| formula | system | method | remark | result |
|---|---|---|---|---|
| interstitial carbon near the 4H-SiC(11-20)/SiO2 interface | in a-SiO2, 2.2 Å from interface 1, bonded to 1 O + 1 Si for q = +2 and 1 O + 2 Si for q = -2 | HSE06 | one site in one model | total spin magnetic moment (q = 0) 0.00 μB; nearest-neighbor distance of the C atom, to O, charge state 0 1.209 Å; IAO-based partial atomic charge on C at total charge 0 -0.17 e |
| vacant O site near the boundary between non-crystalline Al2O3 and non-crystalline InGaZnO4 | site with 1 Al, 1 Ga and 1 In neighbors in amorphous InGaZnO4, 0.7 Å away from interface 2 | HSE06 | one site in one model | total spin magnetic moment (q = 0) 0.00 μB; d_min(Al-Ga) across the vacancy, q = 0 2.63 Å |